Computed values

formula; system; functional; remark; O 1s binding energy shift without final-state effects, relative to the O average in the defect-free film [eV]; initial-state chemical shift of the O 1s XPS binding energy from the same atom's defect-free value [eV]
amorphous InGaZnO4 (cooled at 270 K/ps); "O atom (bonded to 1 In, 1 Ga and 1 Zn; 3.19 Å from the defect) at interstitial H (charge +1; as a hydroxyl; nearest metals Ga at 2.5 Å, Zn at 2.5 Å, Ga at 2.7 Å, Ga at 3.4 Å and In at 3.4 Å)"; r²SCAN; "not checked against measurements; a learned potential made the glass; without the cell's charged background, about 0.2 eV higher per unit of positive charge; with the core hole its sign may differ"; 0.30; 0.24